Simulation summary

crystal  space group  method  mixing energy relative to K₂LiScBr₆ and K₂LiScI₆ in the I4/m structure [meV per atom]
K₂LiScI₃Br₃  Cm  BEEF-vdW  0.234